Simulation summary

## Sc$_2$Fe$_3$Sn (space group P6$_3$/mmc)
DFT (r2SCAN) results
mean interband ε2 from 800 to 2500 nm: 42

## Sn$_3$PS$_4$Cl$_3$ (space group R3)
r²SCAN+rVV10 results
energy above hull: 89 meV/atom
cohesive energy: 3.42 eV/atom
density: 3.17 g/cm³
formation energy with spin-orbit coupling: -0.668 eV/atom

## Cu$_2$FeInTe$_4$ (space group I$\bar{4}$)
r²SCAN+rVV10 results
nearest neighbours (Cu–Te): 2.56 Å
nearest neighbours (Fe–Te): 2.60 Å
nearest neighbours (In–Te): 2.80 Å

## Sc$_3$MgCu$_8$ (space group P3m1)
DFT (r2SCAN) results
absorption of a small sphere in water (400 to 700 nm): 20 μm²/μm³
absorption of a small sphere in water (700 to 1350 nm): 4.7 μm²/μm³